Computed values

Crystal	Space group	System	Theory	Result
cubic AlCo8Fe4Si3	Pm-3m	-	SevenNet-0 (machine-learned potential)	Hill shear modulus 47.01 GPa; Hill-averaged Young's modulus 131.5 GPa; single-crystal elastic constant C11 239.6 GPa; single-crystal elastic constant C12 205.2 GPa; single-crystal elastic constant C44 89.53 GPa; ν_VRH 0.399
orthorhombic AlLa2Si2	Immm	lattice fixed to that of Sc2AlSi2	MACE-MPA-0 (machine-learned potential)	Hill shear modulus 77.21 GPa; Hill-averaged Young's modulus 207.4 GPa; ν_VRH 0.343; longitudinal sound speed in the polycrystalline material 6.874 km s⁻¹; transverse acoustic velocity vT in polycrystalline form 3.361 km s⁻¹; Debye temperature ΘD from the average sound velocity 432.6 K